compound & space group & case & method & remark & result \\
\hline
rutile tin(IV) oxide & - & Cl–vacancy complex (Cl$_\text{O}$–Va$_\text{O}$), in the lowest-energy configuration along its migration path & PBEsol & a rival form or path lies close; not checked against measurements & ΔV$_{rel}$ (q = +3, E$_{F}$ = E$_{V}$) 11.0 Å³; relaxation volume (charge state +3, electron reservoir at the CBM) 36.8 Å³ \\
gas-phase reaction Al(acac)Cl2 → AlCl2 + acac & - & acac: acetylacetonate & a collision-limit estimate on PBE0-D3(BJ) with Lindemann falloff & not checked against measurements & log k upper limit (base 10, k in s⁻¹) at 300 °C and 100 Pa N$_{2}$ -30.7 \\
W3 cluster adsorbed on monolayer WS$_{2}$ & - & energetically preferred 3D or upright adsorption geometry & r2SCAN+rVV10 & - & shortest W-W distance in the cluster 2.19 Å; shortest distance to a surface S atom 2.36 Å; sum of the Bader charges of the cluster atoms 0.94 e; net Hirshfeld spin moment of the cluster 0.0 Bohr magnetons; E$_{adh}$, frozen free-cluster reference (positive = bound) 3.00 eV \\
amorphous Ga-Zn oxide (Ga:Zn = 1:5) & - & O atom (bonded to 1 Ga and 2 Zn; 1.59 Å from the defect) at interstitial H (charge -1; as a hydroxyl; nearest metals Zn at 2.2 Å, Ga at 2.3 Å, Zn at 2.5 Å, Zn at 2.6 Å and Zn at 2.7 Å) & HSE06 on r2SCAN geometries & such values missed their lab check; a learned potential made the glass; metals trap two of the electrons, and in HSE06 such forms are almost never as stable as charge +1; includes a lasting rearrangement of the glass & C_Q (e²qQ/h) of ¹⁷O 4.46 MHz \\
Co(CH$_{3}$N(CH$_{2}$)CH$_{2}$CH$_{2}$N(CH$_{3}$)CH$_{3}$) adsorbed at the (111) face of CoSi$_{2}$ with Si termination & - & - & r2SCAN+rVV10//rev-vdW-DF2 & the same calculation in rev-vdW-DF2 missed its lab check & formation energy w.r.t. Co(s) + CH$_{4}$(g) + NH$_{3}$(g) + H$_{2}$(g) 4.88 eV \\
gas-phase reaction e + AlCl(AsH$_{3}$) → AsH$_{3}$⁺ + AlCl + 2e & - & - & PBE0-D3(BJ)//ωB97X-D3(BJ) & not checked against measurements & thermodynamic threshold energy at 0 K 9.83 eV \\
zinc-blende BP & F-43m & F on P's site, neutral, F relaxed off the site, 1e20 defects/cm³ & HSE06 (partly with r2SCAN force constants) + T-matrix and Boltzmann transport & the same calculation in r2SCAN missed its lab check; from a small supercell, whose images affect the defect strongly & average rate of phonon scattering by defects at 1.5 THz 0.29 ns⁻¹; average rate of phonon scattering by defects at 2 THz 1.0 ns⁻¹; average rate of phonon scattering by defects at 3 THz 10 ns⁻¹; average rate of phonon scattering by defects at 4 THz 340 ns⁻¹; average rate of phonon scattering by defects at 6 THz 110 ns⁻¹; average rate of phonon scattering by defects at 8 THz 140 ns⁻¹ \\
gas-phase reaction SiCl(CH3)3 + SiH3OSiOSiH3 → Si(CH3)3(SiCl(OSiH3)2) & - & second reactant: a molecular model of a twofold Si, which is a silylene; surface modeled: silica & ωB97M-V//ωB97X-D3(BJ) & not checked against measurements & enthalpy change of the reaction at 298 K -118.3 kJ mol⁻¹; Δ$_{r}$G(100 °C, 1 bar) -58.1 kJ mol⁻¹; Δ$_{r}$G(200 °C, 1 bar) -40.3 kJ mol⁻¹; Δ$_{r}$G(300 °C, 1 bar) -22.5 kJ mol⁻¹; Δ$_{r}$G(400 °C, 1 bar) -4.6 kJ mol⁻¹ \\